DFT results

Compound  Symmetry  Case  Functional  Substitution energy [eV]
O$_{12}$Y$_4$Zr$_3$  P$\bar{1}$, #2  S at the O position (site 1 of 6), 1 in 24  HSE  3.52
ordered Mg$_{0.25}$Cd$_{0.25}$Zn$_{0.5}$O  P$\bar{4}$2m, #111  Bi at the Mg position, 1 in 4  PET-MAD-S 1.6 (machine-learned potential)  4.49